{"compound": "stannite Ag2CdSnS4", "system": "Bi-for-Sn substitution, 1 in every 4 substituted", "method": "DFT-LDA", "calculated occupied-unoccupied gap [eV]": 0.000}
{"compound": "Mg2OS", "space_group": "Pmmn", "method": "hybrid DFT (HSE06)", "lattice constant a [Å]": 3.526, "unit cell dimension b [Å]": 3.989, "cell parameter along the c axis [Å]": 7.852}
{"compound": "ZnInF5", "space_group": "C2/c", "system": "neutral missing In atom, 28-atom supercell, referenced to the pure elements", "method": "DFT (r2SCAN)", "defect formation enthalpy ΔH_f [eV]": 12.93}
{"compound": "SrZnSn2", "space_group": "P2_1/m", "system": "(010) face, 11.3 Å thick film", "method": "hybrid DFT (HSE06)", "work function Φ [eV]": 3.92}
{"compound": "YAgS2", "space_group": "P3m1", "system": "(11-20) face, 4.0 Å thick film", "method": "hybrid DFT (HSE06)", "calculated smallest direct gap [eV]": 3.466}
{"compound": "CaInGe", "space_group": "P63/mmc", "method": "N12", "density of states N(E) averaged over approximately E_F ± 0.4 eV [states/eV per atom]": 0.251}
{"compound": "Pb4S2SeTe", "space_group": "Pmm2", "system": "Bi substituting for Te, 1 in 4", "method": "r²SCAN+rVV10+SOC", "remark": "doubtful: it includes the strain energy of another functional's geometry", "substitution energy [eV]": 1.19}
{"compound": "Pd5Zn2Si", "space_group": "Pbam", "system": "(100) face, 5.4 Å thick film", "method": "PET-OMAD-S (machine-learned potential)", "surface energy [J m-2]": 1.58}
{"compound": "RuCu4Al5", "space_group": "Cm", "system": "neutral Al vacancy (next to 5 Al, 4 Cu and 2 Ru), 30-atom cell, from the pure elements", "method": "hybrid DFT (HSE06)", "remark": "doubtful: it includes the strain energy of another functional's geometry", "defect formation enthalpy ΔH_f [eV]": 2.33}
{"compound": "Ta5Ga2Si", "space_group": "Fmmm", "system": "neutral missing Si atom, 32-atom supercell", "method": "BLYP", "density of states N(E) averaged over approximately E_F ± 0.4 eV [states/eV per atom]": 0.574}
{"compound": "CsSnS3", "space_group": "P-1", "method": "HISS", "calculated smallest direct gap [eV]": 3.385, "experiment": "band gap = 2.44 eV (triclinic)"}
{"compound": "TiMo3Te8", "space_group": "Pmm2", "system": "neutral missing Te atom (site 2 of 4), 24-atom supercell", "method": "rVV10", "density of states N(E) averaged over approximately E_F ± 0.4 eV [states/eV per atom]": 0.622}